Crystal	Space group	Functional	Remark	ΔEf [eV atom⁻¹]
ZrSi2Ge3	P3m1	DFT-HSE06	-	0.21
Hg2 Se3 Te1 Zn2	Pm	DFT-r2SCAN	-	-0.47
K3WO3F3	R3	r²SCAN+D3(BJ)	-	-2.78
Sr3AlO4F	I4/mcm	DFT-PBEsol	-	-3.13
Al1 Cu1 Te2	I-42d	PET-OMAD-S (machine-learned potential)	-	-0.28
As5 Ga1 In6 N2	R3m	PET-OMat-S (machine-learned potential)	-	-0.02
Ca1 Sc1 Zn4	Pmmm	TM	-	-0.23
Bi3 F4 Se4 Y1	P3m1	rVV10	-	-1.73
Al3 In1 Sb5 Tl1	Imm2	DFT-r2SCAN	-	-0.18
Fe2 Gd1 Mn2 Si4 Y1	C222	DFT-HSE06	doubtful	-0.55
Al2 Ga1 N1 P2	Imm2	vdW-DF-C09	doubtful: it includes the strain energy of another functional's geometry	-0.56
Sn1 V1	I4/mmm	DFT (LDA)	-	-0.08